Calculated properties

1. Ag1 Fe4 Zr1 in F-43m: r²SCAN μ_0M_s 1.23 T, spin polarization of the density of states at the Fermi level 16 %
2. Ti2Mn3Sb2 in R3m: r²SCAN μ_0M_s 0.64 T, spin polarization of the density of states at the Fermi level -75 %